[rev-vdW-DF2] AlB₂N₃ [No. 38], at 1 GPa: longest Al–X distance (X = first-shell neighbor) = 1.809 Å, relative volume variation = -2.529 %
[DFT (PBEsol)] Sc4Al3N7 [Immm], +2.4% biaxial strain in the (001) plane: longest Al–X distance (X = first-shell neighbor) = 2.237 Å, out-of-plane strain ε_⊥ for the (001) orientation = -0.917 %
[DFT (PBE)] CoRh₂CuAl₈ [No. 65], -1% biaxial strain in the (100) plane: longest Al–X distance (X = first-shell neighbor) = 2.999 Å, out-of-plane strain ε_⊥ for the (100) orientation = 0.512 %
[DFT (PBEsol)] Ga2Al2P3As [Pm], +2.4% biaxial strain in the (100) plane: longest Al–X distance (X = first-shell neighbor) = 2.437 Å, out-of-plane strain ε_⊥ for the (100) orientation = -1.170 %